First-principles data

KAu2AsS4 (I222) | r2SCAN+rVV10 | nearest neighbours (As–S) 2.21 Å | nearest neighbours (Au–S) 2.32 Å | nearest neighbours (K–S) 3.32 Å
Ca6RhGa2 (P-62m) | r²SCAN | nearest neighbours (Ca–Rh) 2.90 Å | nearest neighbours (Ca–Ga) 3.25 Å
Ti2FeCo3 (P-3m1) | r²SCAN | nearest neighbours (Ti–Co) 2.50 Å | nearest neighbours (Fe–Co) 2.54 Å
POCl2F (P21/c) | r2SCAN+rVV10 | nearest neighbours (P–O) 1.46 Å | nearest neighbours (P–F) 1.54 Å | nearest neighbours (P–Cl) 1.98 Å
NbIn (P21/m) | r²SCAN | nearest neighbours (Nb–In) 2.83 Å
AgAuSn2Se4 (Fmm2) | r2SCAN+rVV10 | nearest neighbours (Au–Se) 2.52 Å | nearest neighbours (Ag–Se) 2.62 Å | nearest neighbours (Sn–Se) 2.65 Å
Ga2GeAt6 (R3) | r2SCAN+rVV10 | nearest neighbours (Ga–Ga) 2.37 Å | nearest neighbours (Ga–At) 2.71 Å | nearest neighbours (Ge–At) 3.13 Å
TaVSi (P4/nmm) | r²SCAN | nearest neighbours (V–V) 2.50 Å | nearest neighbours (V–Si) 2.51 Å | nearest neighbours (Ta–Si) 2.61 Å
SrLaY2S4 (P2/m) | r²SCAN | nearest neighbours (Y–S) 2.78 Å | nearest neighbours (Sr–S) 2.94 Å | nearest neighbours (La–S) 2.95 Å
Ca2MgPt2Al3 (Cm) | r²SCAN | nearest neighbours (Pt–Al) 2.53 Å | nearest neighbours (Mg–Pt) 2.67 Å | nearest neighbours (Ca–Pt) 2.85 Å
LaCmZr2O7 (Imma) | r²SCAN | nearest neighbours (Zr–O) 2.10 Å | nearest neighbours (Cm–O) 2.30 Å | nearest neighbours (La–O) 2.35 Å
La2Rh3Al9 (C2/c) | r²SCAN | nearest neighbours (Rh–Al) 2.60 Å | nearest neighbours (La–Al) 3.09 Å
TlPdCl6 (C2/m) | r2SCAN+rVV10 | nearest neighbours (Pd–Cl) 2.33 Å | nearest neighbours (Tl–Cl) 2.55 Å
LaPd7P2 (I4/mmm) | r²SCAN | nearest neighbours (Pd–P) 2.42 Å | nearest neighbours (La–Pd) 2.88 Å
GaSnBrCl4 (C2/m) | r2SCAN+rVV10 | nearest neighbours (Ga–Cl) 2.17 Å | nearest neighbours (Sn–Br) 2.72 Å
Ag3BiCl7 (Cm) | r2SCAN+rVV10 | nearest neighbours (Ag–Cl) 2.48 Å | nearest neighbours (Bi–Cl) 2.78 Å